First-principles data

At the TASK level, a Si vacancy near the interface of SiO2 on Si(001) (model 3) (0.5 Å into the Si from interface 1, at a site bonded to 4 Si) (remark: one site in one model; one charge is only metastable; includes a wider rearrangement of the stack; the same calculation in HSE06 missed its lab check) shows a transition level above valence band of Si (0/-1) of 1.91 eV.

At the hybrid DFT (HSE06) level, a vacant O site with H introduced at the defect near the boundary between Si4O5N2 and (001)-oriented Si (depth in a-Si4O5N2 = 1.5 Å, relative to interface 1) (remark: one site in one model; the passivant doesn't stay bonded at the defect; this method missed its lab check) shows a transition level above valence band of Si (+1/-1) of 0.72 eV.

According to hybrid DFT (HSE06), a Si vacancy near the interface of HfO2/SiO2 on Si(001) (7.2 Å into the Si from interface 1, the upper (001) face of Si against SiO2, at a site bonded to 4 Si) (remark: one site in one model; the defect moves or rebonds away from this site; this method missed its lab check) has a transition level above valence band of Si (-1/-2) of 0.95 eV, a transition level below conduction band of Si (-1/-2) of 0.18 eV, a transition level above valence band of amorphous SiO2 (-1/-2) of 4.92 eV, a transition level below conduction band of amorphous SiO2 (-1/-2) of 2.55 eV, a transition level above valence band of amorphous HfO2 (-1/-2) of 4.16 eV and a transition level below conduction band of amorphous HfO2 (-1/-2) of 1.39 eV.